* CdH<sub>2</sub>O<sub>2</sub>, N dopant on an O site in a sheet, substituted fraction x = 1/14: HSE06+D3(BJ) (remark: doubtful) ionization energy 4.74 eV